DFT results

| Formula | Case | Functional | Remark | E_f(Ag_Rh) with respect to solid Ag and Rh [eV] |
|---|---|---|---|---|
| Ag in place of one Rh atom 3.3 Å below the Si-terminated MnP-type RhSi(011) surface | axes b < a < c | r²SCAN+rVV10 on rescaled rev-vdW-DF2 geometries | the same calculation in rev-vdW-DF2 missed its lab check on pure metals | 2.23 |